{"compound": "trigonal MgCdPI", "space_group": "P3m1", "method": "DFT-LDA", "heat of formation [eV per atom]": -0.52}
{"compound": "GaAlP2", "space_group": "P-4m2", "method": "PW91", "heat of formation [eV per atom]": -0.55}
{"compound": "orthorhombic ordered AlSe0.5S0.5", "space_group": "Pmn21", "method": "DFT (PBEsol)", "heat of formation [eV per atom]": -0.70}
{"compound": "orthorhombic NiAl", "space_group": "Pnma", "lab value": "NiAl (Pm-3m): formation enthalpy -118 kJ/mol", "method": "DFT-LDA", "heat of formation [eV per atom]": -0.61}
{"compound": "tetragonal CuSnP2", "space_group": "I-42d", "method": "DFT (PBEsol)", "heat of formation [eV per atom]": -0.03}
{"compound": "orthorhombic Hg2CdSeTe2", "space_group": "Imm2", "method": "DFT (PBE)", "heat of formation [eV per atom]": -0.28}
{"compound": "trigonal ordered Ta0.5Nb0.5SSe", "space_group": "P3m1", "method": "MACE-MPA-0 (machine-learned potential)", "remark": "doubtful: it includes the strain energy of another functional's geometry", "heat of formation [eV per atom]": -0.93}
{"compound": "orthorhombic TiWCu3Ni3", "space_group": "Pmm2", "method": "PET-OMat-S (machine-learned potential)", "heat of formation [eV per atom]": 0.09}
{"compound": "AuInSn2", "space_group": "P-3m1", "method": "DFT (PBE)", "heat of formation [eV per atom]": -0.08}
{"compound": "TiSiC2", "space_group": "R3m", "method": "DFT (PBE)", "heat of formation [eV per atom]": -0.12}
{"compound": "rhombohedral ordered Na0.5Li0.5BiO3", "space_group": "R3", "method": "DFT (PBE)", "remark": "doubtful: it includes the strain energy of another functional's geometry", "heat of formation [eV per atom]": -1.14}
{"compound": "orthorhombic TaNb2N3", "space_group": "Cmmm", "method": "DFT (PBEsol)", "heat of formation [eV per atom]": -1.17}
{"compound": "tetragonal Mg2PdZn", "space_group": "P4/mmm", "method": "revTPSS", "heat of formation [eV per atom]": -0.38}
{"compound": "L12 Au3Ag", "space_group": "Pm-3m", "method": "PET-OMat-S (machine-learned potential)", "heat of formation [eV per atom]": -0.06}
{"compound": "monoclinic IrNi3Si4", "space_group": "Pm", "method": "DFT (PBE)", "heat of formation [eV per atom]": -0.55}
{"compound": "trigonal ordered In0.5Al0.5YN2", "space_group": "P3m1", "system": "P3m1 configuration, 10% heteroatomic pairs", "method": "MACE-MPA-0 (machine-learned potential)", "heat of formation [eV per atom]": -0.98}
{"compound": "monoclinic BiSbTe3", "space_group": "C2/m", "method": "PBE+D3(BJ)", "heat of formation [eV per atom]": -0.18}
{"compound": "monoclinic NiAg4", "space_group": "C2/m", "method": "DFT (r2SCAN)", "remark": "doubtful: it includes the strain energy of another functional's geometry", "heat of formation [eV per atom]": 0.18}
{"compound": "monoclinic Rb4Fe3O6", "space_group": "C2/m", "method": "PBE+U", "heat of formation [eV per atom]": -1.57}
{"compound": "LiAgO", "space_group": "I4/mmm", "system": "started as I-4m2", "method": "SevenNet-0 (machine-learned potential)", "heat of formation [eV per atom]": -1.04}
{"compound": "Ni2GeSi", "space_group": "P21/m", "method": "DFT (r2SCAN)", "remark": "doubtful: it includes the strain energy of another functional's geometry", "heat of formation [eV per atom]": -0.37}
{"compound": "monoclinic Ti4Pt3NiSi8", "space_group": "Pm", "method": "DFT (PBE)", "heat of formation [eV per atom]": -0.49}
{"compound": "cubic ordered In0.75Ga0.25P", "space_group": "P-43m", "method": "DFT (PBE)", "remark": "doubtful: it includes the strain energy of another functional's geometry", "heat of formation [eV per atom]": -0.26}
{"compound": "monoclinic AuAlCl2Br2", "space_group": "Cm", "method": "PBEsol+D3(BJ)", "remark": "doubtful: it includes the strain energy of another functional's geometry", "heat of formation [eV per atom]": -0.93}